Calculated properties

crystal; space group; method; result
NiGeTeO6; P-31c; r2SCAN+U; "OH adsorption free energy 1.75 eV; overpotential for the oxygen evolution reaction (OER) 1.37 V; ΔG(OH* → O*) 2.60 eV; absolute deviation of ΔG_O − ΔG_OH from 1.6 eV 1.00 eV"
HfMoO₄; C2/m; r2SCAN+U; "OH adsorption free energy -0.29 eV; ΔG(OH* → O*) 0.38 eV"
monoclinic double perovskite strontium cobalt tungstate; -; r2SCAN+U; "OH adsorption free energy -0.12 eV; overpotential for the oxygen evolution reaction (OER) 0.54 V; ΔG(OH* → O*) 1.76 eV; absolute deviation of ΔG_O − ΔG_OH from 1.6 eV 0.16 eV"
CrTiTaO₆; P4₂nm; r2SCAN+U; "OH adsorption free energy 0.64 eV; ΔG(OH* → O*) 1.36 eV; absolute deviation of ΔG_O − ΔG_OH from 1.6 eV 0.24 eV"
barium dititanate (BaTi₂O₅); C2; r2SCAN meta-GGA; "OH adsorption free energy 2.10 eV; overpotential for the oxygen evolution reaction (OER) 0.94 V; ΔG(OH* → O*) 2.17 eV; absolute deviation of ΔG_O − ΔG_OH from 1.6 eV 0.57 eV"
nickel pyrovanadate (Ni₂V₂O₇); P2₁/c; r2SCAN+U; "OH adsorption free energy 2.19 eV; overpotential for the oxygen evolution reaction (OER) 1.02 V; ΔG(OH* → O*) 2.25 eV; absolute deviation of ΔG_O − ΔG_OH from 1.6 eV 0.65 eV"
LiMn₄O₈; Cm; r2SCAN+U; "OH adsorption free energy -0.24 eV; overpotential for the oxygen evolution reaction (OER) 0.77 V; ΔG(OH* → O*) 1.75 eV; absolute deviation of ΔG_O − ΔG_OH from 1.6 eV 0.15 eV"
InMoO₄; Cmmm; r2SCAN+U; "OH adsorption free energy 0.15 eV; overpotential for the oxygen evolution reaction (OER) 1.56 V; ΔG(OH* → O*) 0.60 eV; absolute deviation of ΔG_O − ΔG_OH from 1.6 eV 1.00 eV"
CaFeO₂; P4̄2₁m; r2SCAN+U; "OH adsorption free energy -0.60 eV; overpotential for the oxygen evolution reaction (OER) 1.49 V; ΔG(OH* → O*) 0.72 eV"
Ge₂MoO₆; C2/c; r2SCAN+U; "OH adsorption free energy -0.04 eV; overpotential for the oxygen evolution reaction (OER) 1.92 V; ΔG(OH* → O*) 0.24 eV; absolute deviation of ΔG_O − ΔG_OH from 1.6 eV 1.36 eV"
TaNbO₅; Pnma; r2SCAN meta-GGA; "OH adsorption free energy 2.17 eV; overpotential for the oxygen evolution reaction (OER) 1.17 V; ΔG(OH* → O*) 2.40 eV; absolute deviation of ΔG_O − ΔG_OH from 1.6 eV 0.80 eV"
Sr₂V₃O₉; Cc; r2SCAN+U; "OH adsorption free energy 0.07 eV; overpotential for the oxygen evolution reaction (OER) 1.60 V; absolute deviation of ΔG_O − ΔG_OH from 1.6 eV 0.84 eV"
4H-BaMnO3; P63/mmc; r2SCAN+U; "OH adsorption free energy 1.23 eV; ΔG(OH* → O*) 2.21 eV; absolute deviation of ΔG_O − ΔG_OH from 1.6 eV 0.61 eV"